DFT results

ordered Mg0.75Zn0.25O (R-3m, no. 166) by HSEsol → calculated minimum direct energy gap 5.110 eV
YInAl2O6 (R32, no. 155) by DFT (PBEsol) → calculated energy gap 2.28 eV
ordered Mg0.5Zn0.5O (Pmmn, no. 59), -1% biaxial strain in the (010) plane by PET-OMat-S (machine-learned potential) → volume 9.8 Å³/atom
Pb3Se2Te (C2/m, no. 12), +2% biaxial strain in the (001) plane, other dimensions held by PET-OMat-S (machine-learned potential) → strain energy Es 7.369 meV per atom, half-trace of the in-plane stress tensor (compression negative) 1.748 GPa
InGa2N3 (Cm, no. 8) by GLLB-SC → electron band mass 0.12 m₀
L12 MgAg3, +0.5% biaxial strain in the (001) plane by TPSS → density of states N(E) averaged over approximately EF ± 0.2 eV 0.287 states/eV per atom, mean magnitude of the group velocity on the Fermi surface 12.65 10⁵ m/s, strain energy Es 0.353 meV per atom, half-trace of the in-plane stress tensor (compression negative) 0.560 GPa
RuPtNi2Ge4 (Pm, no. 6) by MACE-MPA-0 (machine-learned potential) → volume 15.0 Å³/atom
TiMo2SnSe8 (C2/m, no. 12), -1% uniaxial strain along [001] by DFT (PBEsol) → largest Sn–ligand distance in the first coordination shell 2.745 Å, mean ε_trans 0.218 %